Within ωB97M-V//r2SCAN+rVV10, the reaction C3H7O* + H2O → iPrOH + OH* at a full inhibitor layer of isopropanol (bound by iPrOH + OH* → C3H7O* + H2O; 5.0 per nm²) on amorphous HfO2 with 6.7 OH per nm² (1.19 nm² cell) (remark: r2SCAN+rVV10 missed its lab check on layers' densities and losses; one patch of a glass that a learned potential made; other bonds change too; the product isn't quite the equation's) is found to have a reaction energy (from the separated reactants to the separated products) of 0.22 eV.